Calculated properties

At the DFT-r2SCAN level, a (001)-oriented CrB-type niobium monoboride surface (7.9 Å thick) shows a work function of 3.4 eV. Experimentally, NbB (Cmcm) has a work function of 3.58 eV (extrapolated to 0 K from linear high-temperature dependence). According to DFT-PBE, the (10-10) surface of TaN (space group P63/mmc) (12.5 Å film) has a work function of 4.4 eV. When TaN (phase not stated) is measured, the work function is 4.3 eV (film, approximate, gate metal). According to DFT-PBEsol, a (001)-oriented orthorhombic TiHf2N3 surface (space group No. 71) (14.0 Å thick) has a work function of 3.6 eV. At the DFT (LDA) level, a (100)-oriented film of MoWSi4 (film thickness ca. 8 Å, Miller indices {001} in the underlying tetragonal lattice, As substitution at the outermost Si positions) shows a work function of 5.0 eV. At the DFT-PBEsol level, a (100)-oriented tetragonal Co2CaP2 surface (space group No. 139) (3.8 Å thick) shows a work function of 4.0 eV. At the DFT-PBE level, a (010)-oriented orthorhombic GaNi2As surface (space group No. 26) (17.4 Å thick) shows a work function of 4.6 eV. At the DFT-PBEsol level, a (110)-oriented monoclinic Mo4Nb3 surface (space group No. 12) (9.2 Å thick) shows a work function of 3.9 eV. At the DFT-PBE level, a (001)-oriented orthorhombic Co2MoB4 surface (space group No. 71) (12.4 Å thick) shows a work function of 5.0 eV.